First-principles data

Calculations on the reactant complex of the gas-phase abstraction VCl4 + SiCl3 → VCl3 + SiCl4 (triplet) with ωB97X-D3(BJ) yield a ΔS(298 K, 1 bar) relative to separated reactants of -135.6 J/(mol K), a q_Hirshfeld (first reactant fragment) of -0.01 e and a summed atomic spin populations Σρ_spin of the reactant 1 fragment of 1.00.
With ωB97X-D3(BJ), we obtain for the pre-reaction complex of the gas-phase protolysis Zr(NH₂)F₃ + NH₃ → Zr(NH₂)₂F₂ + HF (spin-zero state) a ΔS(298 K, 1 bar) relative to separated reactants of -145.6 J/(mol K) and a q_Hirshfeld (first reactant fragment) of -0.27 e.
With ωB97X-D3(BJ), we obtain for the pre-reaction complex of the gas-phase protolysis ScBr₂I + HI → ScBrI₂ + HBr (spin-zero state) a ΔS(298 K, 1 bar) relative to separated reactants of -133.6 J/(mol K) and a q_Hirshfeld (first reactant fragment) of -0.31 e.
With ωB97X-D3(BJ), we obtain for the product complex of the gas-phase ligand exchange Rh(hfac)(CO)2 + SiH(CH3)3 → RhH(CO)2 + Si(CH3)3(OC(CF3)(CHC(CF3)(O))) (singlet; hfac: hexafluoroacetylacetonate) a ΔS(298 K, 1 bar) relative to separated reactants of -158.4 J/(mol K), a r(C–H) for the extra bond linking the two reactants of 2.19 Å, a MBO of the extra C–H bond between the two reactants of 0.13 and a q_Hirshfeld (first reactant fragment) of -0.10 e.
With ωB97X-D3(BJ), we obtain for the pre-reaction complex of the gas-phase protolysis Ta(CH₃O)Cl₄ + CH₃OH → Ta(CH₃O)₂Cl₃ + HCl (spin-zero state) a ΔS(298 K, 1 bar) relative to separated reactants of -159.8 J/(mol K) and a q_Hirshfeld (first reactant fragment) of -0.22 e.
With ωB97X-D3(BJ), we obtain for the product complex of the gas-phase protolysis Pt(CH3)3Cp + HI → Pt(CH3)3I + CpH (singlet) a ΔS(298 K, 1 bar) relative to separated reactants of -151.7 J/(mol K), a r(C–I) for the extra bond linking the two reactants of 4.68 Å, a MBO of the extra C–I bond between the two reactants of 0.13 and a q_Hirshfeld (first reactant fragment) of 0.30 e.
With ωB97X-D3(BJ), we obtain for the product complex of the gas-phase ligand exchange TiHBr3 + SiH4 → TiH2Br2 + SiH3Br (singlet) a ΔS(298 K, 1 bar) relative to separated reactants of -122.6 J/(mol K) and a q_Hirshfeld (first reactant fragment) of -0.10 e.
Calculations on the product complex for the gas-phase ligand-exchange reaction Pt(CH₂CHCH₂)₂ + Si₂H₆ → PtH(CH₂CHCH₂) + CH₂CHCH₂SiH₂SiH₃ (spin-zero state) with ωB97X-D3(BJ) yield a ΔS(298 K, 1 bar) relative to separated reactants of -145.4 J/(mol K), a platinum–silicon interatomic distance (shorter additional reactant–reactant bond) of 2.35 Å, a Pt–Si Mayer bond order (shorter extra bond linking the reactants) of 0.76, a Pt···Si separation in the longer of the additional bonds joining the reactants of 2.36 Å, a MBO(Pt–Si) for the longer additional inter-reactant bond of 0.78 and a r(C–Si) for the extra bond linking the two reactants of 2.95 Å.
With ωB97X-D3(BJ), we obtain for an intermediate of the gas-phase silylation PtCl2(CO)2 + SiHCl3 → Pt(SiCl3)Cl(CO)2 + HCl (singlet, whose only reacting bonds are the old Pt-Cl and the new Pt-Si) a ΔS(298 K, 1 bar) relative to separated reactants of -164.3 J/(mol K), a r(Pt–H) for the extra bond linking the two reactants of 1.55 Å, a MBO of the extra Pt–H bond between the two reactants of 0.80, a r(Cl–Si) for the extra bond linking the two reactants of 4.76 Å, a MBO of the extra Cl–Si bond between the two reactants of 0.17 and a q_Hirshfeld (first reactant fragment) of 0.09 e.
Calculations on the reactant complex of the gas-phase ligand exchange W(CH3)6 + AlCl3 → W(CH3)5Cl + Al(CH3)Cl2 (singlet) with ωB97X-D3(BJ) yield a ΔS(298 K, 1 bar) relative to separated reactants of -156.7 J/(mol K) and a q_Hirshfeld (first reactant fragment) of 0.32 e.
Calculations on the product complex for the gas-phase ligand-exchange reaction RhH₂Cl + AlH₃ → RhH₃ + AlH₂Cl (spin-zero state) with ωB97X-D3(BJ) yield a ΔS(298 K, 1 bar) relative to separated reactants of -139.7 J/(mol K), a r(Rh–Al) for the extra bond linking the two reactants of 2.37 Å, a MBO of the extra Rh–Al bond between the two reactants of 0.72, a r(Rh–H) for the extra bond linking the two reactants of 1.80 Å, a MBO of the extra Rh–H bond between the two reactants of 0.43 and a q_Hirshfeld (first reactant fragment) of -0.07 e.
With ωB97X-D3(BJ), we obtain for the product complex for the gas-phase ligand-exchange reaction CoCl₂ + SiH₂I₂ → CoClI + SiH₂ClI (quartet PES) a ΔS(298 K, 1 bar) relative to separated reactants of -140.1 J/(mol K), a r(Co–I) for the extra bond linking the two reactants of 2.67 Å, a MBO of the extra Co–I bond between the two reactants of 0.52, a q_Hirshfeld (first reactant fragment) of -0.09 e and a summed atomic spin populations Σρ_spin of the reactant 1 fragment of 2.77.
Calculations on the pre-reaction complex of the gas-phase protolysis In(CH₃)₃ + H₂O₂ → In(CH₃)₂(OOH) + CH₄ (spin-zero state) with ωB97X-D3(BJ) yield a ΔS(298 K, 1 bar) relative to separated reactants of -149.0 J/(mol K) and a q_Hirshfeld (first reactant fragment) of -0.11 e.
Calculations on the reactant complex (RC) for the abstraction CoH(PF₃)₄(g) + Cl(g) → Co(PF₃)₄(g) + HCl(g) (spin doublet) with ωB97X-D3(BJ) yield a ΔS(298 K, 1 bar) relative to separated reactants of -107.0 J/(mol K), a r(Co–Cl) for the extra bond linking the two reactants of 2.52 Å, a MBO of the extra Co–Cl bond between the two reactants of 0.54, a r(P–Cl) for the extra bond linking the two reactants of 2.87 Å, a MBO of the extra P–Cl bond between the two reactants of 0.16 and a q_Hirshfeld (first reactant fragment) of 0.30 e.
Calculations on the product complex of the gas-phase ligand exchange Ni(tmeda)Cl2 + Al(CH3)3 → Ni(tmeda)(CH3)Cl + Al(CH3)2Cl (triplet; tmeda: tetramethylethylenediamine) with ωB97X-D3(BJ) (ωB97X-V for some structures) yield a ΔS(298 K, 1 bar) relative to separated reactants of -177.9 J/(mol K).
Calculations on the reactant complex of the gas-phase abstraction Si(CH3)3(N(CH3)2) + Cl → Si(CH2)(CH3)2(N(CH3)2) + HCl (doublet) with ωB97X-D3(BJ) yield a ΔS(298 K, 1 bar) relative to separated reactants of -125.8 J/(mol K), a r(N–Cl) for the extra bond linking the two reactants of 2.40 Å, a MBO of the extra N–Cl bond between the two reactants of 0.42, a q_Hirshfeld (first reactant fragment) of 0.28 e and a summed atomic spin populations Σρ_spin of the reactant 1 fragment of 0.48.
Calculations on the reactant complex of the gas-phase oxidative addition Cu(hfac) + SiH2Cl2 → CuH(SiHCl2)(hfac) (singlet; hfac: hexafluoroacetylacetonate) with ωB97X-D3(BJ) yield a ΔS(298 K, 1 bar) relative to separated reactants of -157.4 J/(mol K), a r(Cu–Cl) for the extra bond linking the two reactants of 2.24 Å, a MBO of the extra Cu–Cl bond between the two reactants of 0.49 and a q_Hirshfeld (first reactant fragment) of -0.12 e.
With ωB97X-D3(BJ), we obtain for the reactant complex of the gas-phase ligand exchange TiH3I + AlH3 → TiH4 + AlH2I (singlet) a ΔS(298 K, 1 bar) relative to separated reactants of -145.3 J/(mol K), a r(Ti–Al) for the extra bond linking the two reactants of 2.46 Å, a MBO of the extra Ti–Al bond between the two reactants of 0.62, a r(Ti–H) for the extra bond linking the two reactants of 1.94 Å, a MBO of the extra Ti–H bond between the two reactants of 0.32 and a r(H–Al) for the extra bond linking the two reactants of 1.68 Å.
With ωB97X-D3(BJ), we obtain for the pre-reaction complex of the gas-phase protolysis MoCl₄ + CH₃SH → Mo(CH₃S)Cl₃ + HCl (triplet state) a ΔS(298 K, 1 bar) relative to separated reactants of -152.4 J/(mol K), a q_Hirshfeld (first reactant fragment) of -0.23 e and a summed atomic spin populations Σρ_spin of the reactant 1 fragment of 1.97.
Calculations on the reactant complex of the gas-phase ligand exchange Ta((CH3)3CN)(N(CH3)2)3 + AlH(CH3)2 → TaH((CH3)3CN)(N(CH3)2)2 + Al(N(CH3)2)(CH3)2 (singlet) with ωB97X-D3(BJ) yield a ΔS(298 K, 1 bar) relative to separated reactants of -196.3 J/(mol K), a r(Ta–Al) for the extra bond linking the two reactants of 2.89 Å, a MBO of the extra Ta–Al bond between the two reactants of 0.23, a r(N–Al) for the extra bond linking the two reactants of 1.90 Å, a MBO of the extra N–Al bond between the two reactants of 0.71 and a q_Hirshfeld (first reactant fragment) of 0.21 e.
Calculations on the product complex for the gas-phase ligand-exchange reaction AlH(CH₃)₂ + SnCl₄ → AlH(CH₃)Cl + Sn(CH₃)Cl₃ (spin-zero state) with ωB97X-D3(BJ) yield a ΔS(298 K, 1 bar) relative to separated reactants of -160.3 J/(mol K), a r(Al–Cl) for the extra bond linking the two reactants of 2.39 Å, a MBO of the extra Al–Cl bond between the two reactants of 0.49 and a q_Hirshfeld (first reactant fragment) of 0.05 e.
Calculations on the product complex of the gas-phase ligand exchange Ni(CH2CHCH2)Cp + SiH(CH3)3 → NiHCp + Si(CH2CHCH2)(CH3)3 (spin-zero state) with ωB97X-D3(BJ) yield a ΔS(298 K, 1 bar) relative to separated reactants of -168.9 J/(mol K) and a q_Hirshfeld (first reactant fragment) of -0.03 e.
Calculations on an intermediate of the gas-phase ligand exchange Nb(CH3)3F2 + Al(CH3)3 → Nb(CH3)4F + Al(CH3)2F (singlet, with both the old and the new bonds) with ωB97X-D3(BJ) yield a ΔS(298 K, 1 bar) relative to separated reactants of -200.6 J/(mol K) and a q_Hirshfeld (first reactant fragment) of 0.08 e.
Calculations on the reactant complex of the gas-phase oxidative addition Ru(acac)2(CO) + CH3OH → RuH(CH3O)(acac)2(CO) (singlet; acac: acetylacetonate) with ωB97X-D3(BJ) yield a ΔS(298 K, 1 bar) relative to separated reactants of -151.5 J/(mol K) and a q_Hirshfeld (first reactant fragment) of -0.18 e.
With ωB97X-D3(BJ), we obtain for the pre-reaction complex of the gas-phase protolysis W(NH₂)Cl₄ + NH₃ → W(NH₂)₂Cl₃ + HCl (spin doublet) a ΔS(298 K, 1 bar) relative to separated reactants of -145.3 J/(mol K), a q_Hirshfeld (first reactant fragment) of -0.25 e and a summed atomic spin populations Σρ_spin of the reactant 1 fragment of 0.98.
Calculations on the product complex for the gas-phase ligand-exchange reaction BH₂Br + AlH₃ → BH₃ + AlH₂Br (spin-zero state) with ωB97X-D3(BJ) yield a ΔS(298 K, 1 bar) relative to separated reactants of -137.2 J/(mol K), a r(B–Al) for the extra bond linking the two reactants of 2.14 Å, a MBO of the extra B–Al bond between the two reactants of 0.40, a r(B–H) for the extra bond linking the two reactants of 1.29 Å, a MBO of the extra B–H bond between the two reactants of 0.52 and a q_Hirshfeld (first reactant fragment) of -0.31 e.
Calculations on the product complex of the gas-phase protolysis WH3(O)F + H2 → WH4(O) + HF (singlet) with ωB97X-D3(BJ) yield a ΔS(298 K, 1 bar) relative to separated reactants of -98.5 J/(mol K) and a q_Hirshfeld (first reactant fragment) of -0.12 e.
Calculations on the product complex of the gas-phase abstraction NbH3Cp2 + O → NbH2Cp2 + OH (triplet state) with ωB97X-D3(BJ) yield a ΔS(298 K, 1 bar) relative to separated reactants of -87.9 J/(mol K), a q_Hirshfeld (first reactant fragment) of 0.20 e and a summed atomic spin populations Σρ_spin of the reactant 1 fragment of 1.04.
Calculations on the reactant complex of the gas-phase oxygen transfer Ru(cymene) + N2O → RuO(cymene) + N2 (triplet; cymene: p-cymene) with ωB97X-D3(BJ) (ωB97X-V for some structures) yield a ΔS(298 K, 1 bar) relative to separated reactants of -157.3 J/(mol K).
Calculations on the product complex for the gas-phase ligand-exchange reaction InCl₃ + BBr₃ → InBrCl₂ + BBr₂Cl (spin-zero state) with ωB97X-D3(BJ) yield a ΔS(298 K, 1 bar) relative to separated reactants of -143.4 J/(mol K), a r(In–Br) for the extra bond linking the two reactants of 2.83 Å, a MBO of the extra In–Br bond between the two reactants of 0.29 and a q_Hirshfeld (first reactant fragment) of -0.02 e.
Calculations on the product complex of the gas-phase protolysis Zr(N(CH₃)₂)4 + HCl → Zr(N(CH₃)₂)3Cl + HN(CH₃)₂ (spin-zero state) with ωB97X-D3(BJ) yield a ΔS(298 K, 1 bar) relative to separated reactants of -155.7 J/(mol K) and a q_Hirshfeld (first reactant fragment) of 0.17 e.
With ωB97X-D3(BJ), we obtain for the pre-reaction complex of the gas-phase protolysis Ga(CH₃)₂F + HF → Ga(CH₃)F₂ + CH₄ (spin-zero state) a ΔS(298 K, 1 bar) relative to separated reactants of -130.5 J/(mol K), a r(F–H) for the extra bond linking the two reactants of 1.52 Å, a MBO of the extra F–H bond between the two reactants of 0.17 and a q_Hirshfeld (first reactant fragment) of -0.01 e.